r2SCAN run on amorphous Co42B27Fe16Nb15 (remark: a learned potential made the glass) finished: mass density = 7.962 g/cm3, mean coordination = 11.9, average bond length d_avg = 2.456 angstrom, formation energy = -0.0847 eV per atom
r2SCAN+rVV10 run on amorphous SiO2-Al2O3-CaO (13.5 mol% CaO and 12.4 mol% Al2O3, balance SiO2) (remark: a learned potential made the glass) finished: mass density = 2.463 g/cm3, Young's modulus of elasticity = 71.4 GPa, ⟨CN_cation⟩ = 4.29, average bond length d_avg = 1.794 angstrom, formation energy = -3.06 eV per atom
r2SCAN run on amorphous Se78As17Ge5 (remark: a learned potential made the glass) finished: ε(0) = 9.09
r2SCAN run on amorphous Al2O3-Ta2O5-HfO2 (33.3 mol% Ta2O5 and 29.1 mol% HfO2, balance Al2O3) (remark: a learned potential made the glass) finished: ε(0) = 13.7
r2SCAN+rVV10 run on amorphous Al0.45Y0.24Si0.19Hf0.12O1.22N0.29 (remark: a learned potential made the glass) finished: mass density = 4.498 g/cm3, Young's modulus of elasticity = 134 GPa, ⟨CN_cation⟩ = 4.94, average bond length d_avg = 1.995 angstrom, formation energy = -3.00 eV per atom
r2SCAN with HSE06's shift run on amorphous Nb35Ta7Te58 oxide (remark: a learned potential made the glass) finished: calculated Tauc gap = 3.67 eV, n at 633 nm = 2.210
r2SCAN run on amorphous In2O3-MgO-GeO2-ZnO (29.2 mol% MgO, 22.2 mol% GeO2 and 9.7 mol% ZnO, balance In2O3) (remark: a learned potential made the glass) finished: ε(0) = 14.0
a learned potential run on amorphous As46S44.8Se9.2 finished: mass density = 3.339 g/cm3, total atom concentration = 35.85 atoms/nm³, mean coordination number ⟨r⟩ = 2.464
r2SCAN+rVV10 run on amorphous Te62Ge22Se16 (remark: a learned potential made the glass) finished: mass density = 5.231 g/cm3, Young's modulus of elasticity = 19.2 GPa, mean coordination = 2.53, average bond length d_avg = 2.633 angstrom, formation energy = 0.0173 eV per atom
r2SCAN run on amorphous Si0.6B0.4O0.75N0.7 (remark: a learned potential made the glass) finished: ε(0) = 5.31
r2SCAN with HSE06's shift run on amorphous In0.49Zn0.32Sn0.19O1.435 (remark: a learned potential made the glass) finished: n at 633 nm = 2.117
r2SCAN+rVV10 run on amorphous Ge45Te37Si10As8 (remark: a learned potential made the glass) finished: mass density = 5.140 g/cm3, Young's modulus of elasticity = 37.6 GPa, mean coordination = 3.21, average bond length d_avg = 2.577 angstrom, formation energy = 0.0818 eV per atom
r2SCAN run on amorphous Sn56Ga32Al12 oxide (remark: a learned potential made the glass) finished: ε(0) = 13.7
r2SCAN with HSE06's shift run on amorphous Se48Ge40Sb12 (remark: a learned potential made the glass; this method failed a lab check: Tauc gap, between like materials) finished: calculated Tauc gap = 0.880 eV
r2SCAN+rVV10 run on amorphous In2O3-SnO2-SiO2 (34.3 mol% SnO2 and 22.9 mol% SiO2, balance In2O3) (remark: a learned potential made the glass) finished: mass density = 6.099 g/cm3, Young's modulus of elasticity = 101 GPa, ⟨CN_cation⟩ = 5.40, average bond length d_avg = 2.070 angstrom, formation energy = -1.97 eV per atom
r2SCAN run on amorphous La2O3-SiO2 (37.9 mol% La2O3, balance SiO2) (remark: a learned potential made the glass) finished: ε(0) = 16.2
r2SCAN with HSE06's shift run on amorphous Si0.67B0.33O1.06N0.52 (remark: a learned potential made the glass) finished: calculated Tauc gap = 5.19 eV, n at 633 nm = 1.624
r2SCAN with HSE06's shift run on amorphous ZnO-HfO2-MgO (25 mol% HfO2 and 12 mol% MgO, balance ZnO) (remark: a learned potential made the glass) finished: n at 633 nm = 1.977
r2SCAN run on amorphous Zr50B33Hf17 (remark: a learned potential made the glass) finished: mass density = 7.642 g/cm3, mean coordination = 11.4, average bond length d_avg = 2.879 angstrom, formation energy = -0.233 eV per atom
r2SCAN run on amorphous B2O3-Al2O3-SiO2 (31.9 mol% SiO2 and 26.1 mol% Al2O3, balance B2O3) (remark: a learned potential made the glass) finished: ε(0) = 4.75
r2SCAN with HSE06's shift run on amorphous Al44Hf24Si21Y11 oxynitride with 44% N (remark: a learned potential made the glass) finished: calculated Tauc gap = 4.12 eV, n at 633 nm = 2.037
r2SCAN+D3 run on amorphous Se52.5Ge24Ga15S8.5 (remark: a learned potential made the glass) finished: formation energy = -0.347 eV per atom
r2SCAN with HSE06's shift run on amorphous TiO2-WO3-Bi2O3 (24.3 mol% WO3 and 10.5 mol% Bi2O3, balance TiO2) (remark: a learned potential made the glass) finished: calculated Tauc gap = 3.70 eV, n at 633 nm = 2.341
r2SCAN+rVV10 run on amorphous Si0.66Ca0.34O1.49N0.11 (remark: a learned potential made the glass) finished: mass density = 2.648 g/cm3, Young's modulus of elasticity = 67.6 GPa, ⟨CN_cation⟩ = 4.60, average bond length d_avg = 1.962 angstrom, formation energy = -2.98 eV per atom